crystal  space group  system  method  result
Ca₂BN  C2/m, monoclinic  -  r2SCAN  mean density of states in a window of roughly ±0.4 eV centred on EF 0.303 states/eV per atom
Ti12NiAl3  P4/mmm  neutral Al vacancy (site 2 of 2), 32-atom cell  PBEsol  mean density of states in a window of roughly ±0.4 eV centred on EF 1.295 states/eV per atom
Mg₄AgIn₅  P4/mmm, tetragonal  Mg_In⁰ center (site 1 of 3), 40-atom simulation cell  PBEsol  mean density of states in a window of roughly ±0.4 eV centred on EF 0.389 states/eV per atom
L12 Ni₃Ge  -  Mn_Ge center, 1 out of 8  BEEF-vdW  mean density of states in a window of roughly ±0.4 eV centred on EF 0.814 states/eV per atom; DOS spin polarization near EF -1.94 %; net spin magnetic moment per cell 5.931 Bohr magnetons; max. atomic spin moment ms 3.342 Bohr magnetons